DFT-PBEsol run on InAu2Bi in Cm, No. 8 finished: atomic volume = 23.8 Å^3/atom
r2SCAN+D3(BJ) run on Sc2In3 in P4/m, No. 83 finished: atomic volume = 22.1 Å^3/atom
DFT-HSE06 run on Cd2GaNO2 in Cmc21, No. 36 finished: atomic volume = 14.5 Å^3/atom
PET-OMAD-S (machine-learned potential) run on MgTi2Pt2 in P4/mbm, No. 127 finished: atomic volume = 16.5 Å^3/atom
DFT-PBEsol run on CdZnPb2As4 in I-4, No. 82 finished: atomic volume = 27.9 Å^3/atom
MACE-MPA-0 (machine-learned potential) run on Y4Co4InGa in C2, No. 5 finished: atomic volume = 19.3 Å^3/atom
DFT-HSE06 run on MgCdZnTe3 in Imm2 finished: atomic volume = 32.6 Å^3/atom
DFT-PBEsol run on Ta2Nb3Te4 in Cm, No. 8 finished: atomic volume = 21.2 Å^3/atom
DFT-r2SCAN run on CdIn4Sn4 in Cm, No. 8 finished: atomic volume = 26.5 Å^3/atom
rVV10 run on HfSe3 (hafnium triselenide) in P21/m, No. 11 finished: atomic volume = 24.4 Å^3/atom
DFT-r2SCAN run on CsRbBr2F2 in Cmcm, No. 63 finished: atomic volume = 29.0 Å^3/atom
DFT-PBEsol run on Tl2Se3 in C2/c finished: atomic volume = 26.5 Å^3/atom